DFT results

bulk AlAs (F-43m) in which 3.12% of the aluminum sites are occupied by carbon (impurity density 6.8×10²⁰ cm⁻³), periodic array of neutral dopants, at the undoped r2SCAN lattice, no spin-orbit coupling by r²SCAN (remark: not checked against measurements) -> zone-folding-corrected conduction-band group velocity relative to the undoped band's, at the Fermi level that one electron per dopant would give 0.77, unfolded CB spectral weight at EF assuming 1 e⁻ per dopant 62 %, C character of the conduction band at the Fermi level corresponding to one electron per dopant 14 %, percentage contribution of the replaced atom to the undoped conduction band, at the level it would fill to if each dopant gave one electron 1.8 %
α-Ga2O3 (R-3c) with Cl on 4.17% of the O sites (2.6×10²¹ cm⁻³), periodic array of neutral dopants, at the undoped r2SCAN lattice, no spin-orbit coupling by TASK on r2SCAN geometries (remark: not checked against measurements) -> doped-to-undoped band velocity ratio at the Fermi surface, corrected for supercell band folding 0.96, spectral weight of the unfolded band at the Fermi surface 94 %, contribution of chlorine orbitals to the band on the Fermi surface (FS) 2.2 %, replaced-atom character of the undoped band at the Fermi surface 2.0 %
anatase-phase TiO2 (space group I41/amd) with 1.56% of the O atoms replaced by F (9.1×10²⁰ cm⁻³), periodic array of neutral dopants, at the undoped r2SCAN lattice, no spin-orbit coupling by LAK on r2SCAN geometries (remark: not checked against measurements) -> doped-to-undoped band velocity ratio at the Fermi surface, corrected for supercell band folding 0.98, spectral weight of the unfolded band at the Fermi surface 98 %, contribution of fluorine orbitals to the band on the Fermi surface (FS) 0.0 %, replaced-atom character of the undoped band at the Fermi surface 0.0 %
InAs (F-43m) with Hg on 6.25% of the In sites (1.1×10²¹ cm⁻³), periodic array of neutral dopants, at the undoped r2SCAN+rVV10 lattice, no spin-orbit coupling by LAK on r2SCAN geometries (remark: not checked against measurements) -> doped-to-undoped band velocity ratio at the Fermi surface, corrected for supercell band folding 1.01, spectral weight of the unfolded band at the Fermi surface 76 %, contribution of mercury orbitals to the band on the Fermi surface (FS) 7.6 %, replaced-atom character of the undoped band at the Fermi surface 1.7 %
Zn-substituted 3C-SiC (F-43m) at a doping level of 1.5×10²¹ atoms/cm³ (3.12% of C lattice positions), periodic array of neutral dopants, at the undoped r2SCAN lattice, no spin-orbit coupling by TASK on r2SCAN geometries (remark: not checked against measurements) -> valence-band velocity renormalisation factor relative to the pristine band, unfolded, at one hole per dopant 0.92, unfolded valence-band spectral weight retained at the filling level for one hole per dopant atom 71 %, Zn share of the valence band at the Fermi level for one hole per dopant 0.8 %, valence-band projection onto the replaced host atom prior to doping, at the Fermi level of one hole per dopant 2.3 %
diamond (Fd-3m) with B on 3.12% of the C sites (5.5×10²¹ cm⁻³), periodic array of neutral dopants, at the undoped r2SCAN lattice, no spin-orbit coupling by TASK on r2SCAN geometries (remark: not checked against measurements) -> doped-to-undoped band velocity ratio at the Fermi surface, corrected for supercell band folding 0.97, spectral weight of the unfolded band at the Fermi surface 86 %, contribution of boron orbitals to the band on the Fermi surface (FS) 7.7 %, replaced-atom character of the undoped band at the Fermi surface 3.1 %
bulk GaAs (F-43m) in which 1.56% of the gallium sites are occupied by scandium (impurity density 3.4×10²⁰ cm⁻³), periodic array of neutral dopants, at the undoped r2SCAN lattice, no spin-orbit coupling by TASK on r2SCAN geometries (remark: not checked against measurements) -> zone-folding-corrected conduction-band group velocity relative to the undoped band's, at the Fermi level that one electron per dopant would give 0.94, unfolded CB spectral weight at EF assuming 1 e⁻ per dopant 91 %, Sc character of the conduction band at the Fermi level corresponding to one electron per dopant 4.2 %, percentage contribution of the replaced atom to the undoped conduction band, at the level it would fill to if each dopant gave one electron 1.0 %
AlSb (F-43m) with Be on 6.25% of the Al sites (1.1×10²¹ cm⁻³), periodic array of neutral dopants, at the undoped r2SCAN+rVV10 lattice, no spin-orbit coupling by HSE06 on r2SCAN geometries (remark: not checked against measurements) -> doped-to-undoped band velocity ratio at the Fermi surface, corrected for supercell band folding 1.01, spectral weight of the unfolded band at the Fermi surface 97 %, contribution of beryllium orbitals to the band on the Fermi surface (FS) 1.6 %, replaced-atom character of the undoped band at the Fermi surface 0.9 %
H-doped cubic SrTiO3 (Pm-3m) with 4.17% of the O sites substituted (2.1×10²¹ cm⁻³), periodic array of neutral dopants, at the undoped r2SCAN lattice, no spin-orbit coupling by HSE06 on r2SCAN geometries (remark: not checked against measurements) -> doped-to-undoped band velocity ratio at the Fermi surface, corrected for supercell band folding 0.83, spectral weight of the unfolded band at the Fermi surface 96 %, contribution of hydrogen orbitals to the band on the Fermi surface (FS) 0.0 %, replaced-atom character of the undoped band at the Fermi surface 0.1 %
Fd-3m diamond doped to a level of 5.5×10²¹/cm³ by replacing 3.12% of its C with Si, periodic array of neutral dopants, at the undoped r2SCAN lattice, no spin-orbit coupling by r²SCAN (remark: not checked against measurements) -> zone-folding-corrected conduction-band group velocity relative to the undoped band's, at the Fermi level that one electron per dopant would give 0.98, unfolded CB spectral weight at EF assuming 1 e⁻ per dopant 89 %, Si character of the conduction band at the Fermi level corresponding to one electron per dopant 8.7 %, percentage contribution of the replaced atom to the undoped conduction band, at the level it would fill to if each dopant gave one electron 3.1 %
wurtzite CdSe (P63mc) with Br on 1.39% of the Se sites (2.4×10²⁰ cm⁻³), periodic array of neutral dopants, at the undoped r2SCAN+rVV10 lattice, no spin-orbit coupling by TASK on r2SCAN geometries (remark: not checked against measurements) -> doped-to-undoped band velocity ratio at the Fermi surface, corrected for supercell band folding 0.99, spectral weight of the unfolded band at the Fermi surface 99 %, contribution of bromine orbitals to the band on the Fermi surface (FS) 0.5 %, replaced-atom character of the undoped band at the Fermi surface 0.6 %
AlSb (F-43m) with Zn on 3.12% of the Al sites (5.4×10²⁰ cm⁻³), periodic array of neutral dopants, at the undoped r2SCAN+rVV10 lattice, no spin-orbit coupling by LAK on r2SCAN geometries (remark: not checked against measurements) -> doped-to-undoped band velocity ratio at the Fermi surface, corrected for supercell band folding 1, spectral weight of the unfolded band at the Fermi surface 91 %, contribution of zinc orbitals to the band on the Fermi surface (FS) 2.4 %, replaced-atom character of the undoped band at the Fermi surface 0.5 %
heavily Ge-doped InAlP2 (P-4m2) with 3.12% substitution on the Al sublattice (3.4×10²⁰ cm⁻³), ordered alloy, periodic array of neutral dopants, at the undoped r2SCAN lattice, no spin-orbit coupling by LAK on r2SCAN geometries (remark: not checked against measurements) -> zone-folding-corrected conduction-band group velocity relative to the undoped band's, at the Fermi level that one electron per dopant would give 1.01, unfolded CB spectral weight at EF assuming 1 e⁻ per dopant 93 %, Ge character of the conduction band at the Fermi level corresponding to one electron per dopant 3.8 %, percentage contribution of the replaced atom to the undoped conduction band, at the level it would fill to if each dopant gave one electron 0.6 %
4H-SiC (P63mc) with N on 0.781% of the Si sites (3.8×10²⁰ cm⁻³), periodic array of neutral dopants, site beside 4 C (quasi-cubic), at the undoped r2SCAN lattice, site symmetry m, no spin-orbit coupling by r²SCAN (remark: not checked against measurements; another form is close in energy, and other methods may prefer it) -> zone-folding-corrected conduction-band group velocity relative to the undoped band's, at the Fermi level that one electron per dopant would give 0.95, unfolded CB spectral weight at EF assuming 1 e⁻ per dopant 86 %, N character of the conduction band at the Fermi level corresponding to one electron per dopant 2.2 %, percentage contribution of the replaced atom to the undoped conduction band, at the level it would fill to if each dopant gave one electron 0.4 %
AlSb (F-43m) with Te on 1.56% of the Sb sites (2.7×10²⁰ cm⁻³), periodic array of neutral dopants, at the undoped r2SCAN+rVV10 lattice, no spin-orbit coupling by LAK on r2SCAN geometries (remark: not checked against measurements) -> doped-to-undoped band velocity ratio at the Fermi surface, corrected for supercell band folding 0.98, spectral weight of the unfolded band at the Fermi surface 92 %, contribution of tellurium orbitals to the band on the Fermi surface (FS) 3.4 %, replaced-atom character of the undoped band at the Fermi surface 0.9 %
diamond-structure Ge (Fd-3m) in which Zn replaces 1.56% of the atoms (N_Zn = 6.8×10²⁰ cm⁻³), periodic array of neutral dopants, at the undoped r2SCAN lattice, no spin-orbit coupling, conduction band edge taken at L by TASK on r2SCAN geometries (remark: not checked against measurements) -> doped-to-undoped band velocity ratio at the Fermi surface, corrected for supercell band folding 0.98, spectral weight of the unfolded band at the Fermi surface 74 %, contribution of zinc orbitals to the band on the Fermi surface (FS) 6.1 %, replaced-atom character of the undoped band at the Fermi surface 1.6 %
bulk AlSb (F-43m) in which 3.12% of the antimony sites are occupied by carbon (impurity density 5.4×10²⁰ cm⁻³), periodic array of neutral dopants, at the undoped r2SCAN+rVV10 lattice, no spin-orbit coupling by LAK on r2SCAN geometries (remark: not checked against measurements) -> doped-to-undoped band velocity ratio at the Fermi surface, corrected for supercell band folding 0.98, spectral weight of the unfolded band at the Fermi surface 86 %, contribution of carbon orbitals to the band on the Fermi surface (FS) 0.5 %, replaced-atom character of the undoped band at the Fermi surface 2.7 %
F-43m InAs with [Ca_In] = 1.1×10²¹ cm⁻³ (6.25% of In sites), periodic array of neutral dopants, at the undoped r2SCAN+rVV10 lattice, no spin-orbit coupling by LAK on r2SCAN geometries (remark: not checked against measurements) -> doped-to-undoped band velocity ratio at the Fermi surface, corrected for supercell band folding 0.76, spectral weight of the unfolded band at the Fermi surface 82 %, contribution of calcium orbitals to the band on the Fermi surface (FS) 3.6 %, replaced-atom character of the undoped band at the Fermi surface 1.7 %
bulk InAs (F-43m) in which 1.56% of the indium sites are occupied by yttrium (impurity density 2.8×10²⁰ cm⁻³), periodic array of neutral dopants, at the undoped r2SCAN+rVV10 lattice, no spin-orbit coupling by r²SCAN (remark: not checked against measurements) -> zone-folding-corrected conduction-band group velocity relative to the undoped band's, at the Fermi level that one electron per dopant would give 0.99, unfolded CB spectral weight at EF assuming 1 e⁻ per dopant 96 %, Y character of the conduction band at the Fermi level corresponding to one electron per dopant 0.6 %, percentage contribution of the replaced atom to the undoped conduction band, at the level it would fill to if each dopant gave one electron 1.0 %
ZnO:P (P63mc, [P] = 1.2×10²¹ cm⁻³, 2.78% of Zn sites), periodic array of neutral dopants, at the undoped r2SCAN lattice, site symmetry m, no spin-orbit coupling by TASK on r2SCAN geometries (remark: not checked against measurements; another form is close in energy, and other methods may prefer it) -> doped-to-undoped band velocity ratio at the Fermi surface, corrected for supercell band folding 0.92, spectral weight of the unfolded band at the Fermi surface 89 %, contribution of phosphorus orbitals to the band on the Fermi surface (FS) 2.0 %, replaced-atom character of the undoped band at the Fermi surface 1.2 %
Al-doped MgZnO2 (Pmc2₁), 6.25% Al_Mg, 1.3×10²¹ cm⁻³, ordered alloy, periodic array of neutral dopants, at the undoped r2SCAN lattice, no spin-orbit coupling by TASK on r2SCAN geometries (remark: not checked against measurements) -> doped-to-undoped band velocity ratio at the Fermi surface, corrected for supercell band folding 1, spectral weight of the unfolded band at the Fermi surface 98 %, contribution of aluminum orbitals to the band on the Fermi surface (FS) 1.0 %, replaced-atom character of the undoped band at the Fermi surface 0.5 %
GaN (P63mc) with As on 2.78% of the N sites (1.2×10²¹ cm⁻³), periodic array of neutral dopants, at the undoped r2SCAN lattice, no spin-orbit coupling by r²SCAN (remark: not checked against measurements) -> zone-folding-corrected conduction-band group velocity relative to the undoped band's, at the Fermi level that one electron per dopant would give 0.99, unfolded CB spectral weight at EF assuming 1 e⁻ per dopant 94 %, As character of the conduction band at the Fermi level corresponding to one electron per dopant 0.8 %, percentage contribution of the replaced atom to the undoped conduction band, at the level it would fill to if each dopant gave one electron 1.8 %
InGaZnO4 (R3m) with Sb on 4% of the In sites (4.9×10²⁰ cm⁻³), crystal with Ga and Zn in separate layers, periodic array of neutral dopants, at the undoped r2SCAN lattice, no spin-orbit coupling by r²SCAN (remark: not checked against measurements) -> zone-folding-corrected conduction-band group velocity relative to the undoped band's, at the Fermi level that one electron per dopant would give 0.95, unfolded CB spectral weight at EF assuming 1 e⁻ per dopant 81 %, Sb character of the conduction band at the Fermi level corresponding to one electron per dopant 3.6 %, percentage contribution of the replaced atom to the undoped conduction band, at the level it would fill to if each dopant gave one electron 1.2 %
heavily Mg-doped GaAlAs2 (P-4m2) with 6.25% substitution on the Ga sublattice (6.8×10²⁰ cm⁻³), ordered alloy, periodic array of neutral dopants, at the undoped r2SCAN lattice, no spin-orbit coupling by r²SCAN (remark: not checked against measurements) -> doped-to-undoped band velocity ratio at the Fermi surface, corrected for supercell band folding 0.95, spectral weight of the unfolded band at the Fermi surface 95 %, contribution of magnesium orbitals to the band on the Fermi surface (FS) 0.6 %, replaced-atom character of the undoped band at the Fermi surface 0.9 %